{"formula": "Y₂Au₄ZnGa₃", "sg": "P4̄m2", "xc": "optB88-vdW", "near-Fermi-level density of states (DOS, window half-width ≈ 0.4 eV) [states/eV per atom]": 0.487}
{"formula": "Ti₂Nb₂CN₃", "sg": "C2/m", "case": "O substitutional on N (ON) (next to 3 Nb and 3 Ti), with 8.33% oxygen", "xc": "HSE", "near-Fermi-level density of states (DOS, window half-width ≈ 0.4 eV) [states/eV per atom]": 0.241}
{"formula": "tetragonal BiOBr", "sg": "P4/nmm", "xc": "HSE06+D3", "computed electronic band gap [eV]": 3.19, "measured": "band gap 2.7 eV (matlockite, approximate value)"}
{"formula": "Ni₂Cu(100) surface", "sg": "C2/c", "case": "9.5 Å thick film", "xc": "EAM (force field)", "surface energy σ [J/m^2]": 3.13}